- Pt3IrO8 in P63mc: HSE06 theoretical minimum vertical gap between the valence and conduction bands 1.51 eV